Calculated properties

compound; space group; theory; B0 [GPa]
monoclinic lithium metatitanate; -; r²SCAN; 119
Fe8Mn; No. 69; r²SCAN; 130
GaHg2LiS4; No. 121; r2SCAN+rVV10; 54
Ni2FeB; No. 62; r²SCAN; 225
TlSbP2O8; No. 147; r2SCAN+rVV10; 38
NaZr4Se8; R-3m; r2SCAN+rVV10; 30
CsSc3Te4; P63/mmc; r2SCAN+rVV10; 47
Mo3ScZnO8; No. 9; r2SCAN+U; 148